DFT results

CaPtSb (space group Pnma), after r2SCAN structural relaxation, unit cell with b < a < c by PBEsol + Boltzmann transport with a constant mean free path (remark: the same calculation in r2SCAN missed its lab check; a component's sign depends on the scattering that is assumed; so anisotropic that a polycrystal's value can lie far from the mean) → ordinary weak-field Hall coefficient at 295 K (negative if electron-like) (field along a) 5.75 ×10⁻¹⁰ m³/C, ordinary weak-field Hall coefficient at 295 K (negative if electron-like) (field along b) -2.28 ×10⁻¹⁰ m³/C, ordinary weak-field Hall coefficient at 295 K (negative if electron-like) (field along c) 2.84 ×10⁻¹⁰ m³/C, ordinary weak-field Hall coefficient at 295 K (negative if electron-like) (averaged over directions) 2.10 ×10⁻¹⁰ m³/C
the gas-phase dissociative electron attachment e⁻ + GeH(GeH3) → Ge(GeH3) + H⁻ by B2GP-PLYP-D3(BJ)//ωB97X-D3(BJ) (remark: not checked against measurements) → thermochemical threshold energy at 0 K 2.30 eV
polar orthorhombic (Pca2_1) Hf0.5Zr0.5O2, La on 6.25% of cation sites, Ce on 3.12% of cation sites, compensating O vacancies on 1.56% of O sites, zero external stress, one Zr15Hf14La2CeO63 SQS supercell, one domain, index 1 for the long axis and 3 for the polar axis, pointing along P relative to fluorite by LDA (remark: not checked against measurements) → piezoelectric constant e33 -1.55 C/m², piezoelectric constant e31 -0.73 C/m², piezoelectric constant e32 -1.38 C/m², piezoelectric constant e15 -0.07 C/m², piezoelectric constant e24 0.75 C/m²
monoclinic (P21/c) HfO2 with Dy on 6.25% of the cation sites and compensating vacancies on 1.56% of the O sites, stress-free, one quasi-random Hf30Dy2O63 cell by r2SCAN → mean static permittivity (at fixed strain) 17.4, lowest principal static permittivity (at fixed strain) 14.8, middle principal static permittivity (at fixed strain) 17.9, highest principal static permittivity (at fixed strain) 19.6
the gas-phase dissociative electron attachment e⁻ + SnMe3F → SnMe2F⁻ + CH3 by CCSD(T)//ωB97X-D3(BJ) (remark: not checked against measurements) → thermochemical threshold energy at 0 K 0.84 eV
amorphous HfO2 with 6.7 OH per nm², reaction O-H* + Hf(NMe2)4 → O-Hf(NMe2)3* + HNMe2 (Hf(NMe2)4 = tetrakis(dimethylamido)hafnium), 1.19 nm² cell, gas at 10 Pa by transition-state theory on ωB97M-V//r2SCAN+rVV10 (remark: r2SCAN+rVV10 missed its lab check on sticking probabilities; a lower path may exist; one patch of a glass that a learned potential made; with estimated vibrations) → log10 of the reverse rate constant in s⁻¹ (250 °C) 1.2, log10 of the reaction probability per collision (250 °C) 0.0
TaIrSi (space group Pnma), r2SCAN structure, axes b < a < c by r2SCAN + spin-orbit coupling → ballistic conductance per area (across the (111) plane) 0.152 ×10¹⁵ S/m²
a-SiO2 with an OH site density of 4.1 sites/nm², dicarbonyl(cyclopentadienyl)cobalt adsorbed, 1.45 nm² supercell, gas pressure 10 Pa by transition-state theory on HSE06-D3(BJ)//r2SCAN+rVV10 (remark: not checked against measurements; one patch of a glass that a learned potential made; the slab has a lower form) → log10 of the equilibrium fractional coverage by the intact molecule, ignoring reactions (250 °C) -5.3